Formula	Space group	System	Method	Remark	Ballistic Landauer conductance per unit width at μ − EF = -0.2 eV [G₀/nm]	Ballistic Landauer conductance per unit width at μ − EF = -0.1 eV [G₀/nm]	Ballistic Landauer conductance per unit width at μ − EF = +0.1 eV [G₀/nm]	Ballistic Landauer conductance per unit width at μ − EF = +0.2 eV [G₀/nm]
NiAl	Pm-3m	free-standing 1.29 nm thick (100) film, 9 atomic layers, both faces Al-terminated, with 6.1 O atoms/nm² adsorbed in an ordered layer on the top face, 300 K, current along [010]	PBEsol on rescaled r2SCAN geometries	not checked against measurements	13.7	14.0	14.2	14.2
Pt	Fm-3m	free-standing 1.36 nm thick (111) film, 6 atomic layers, 300 K, current along [10-1]	PBEsol	not checked against measurements	34.8	34.6	28.3	24.4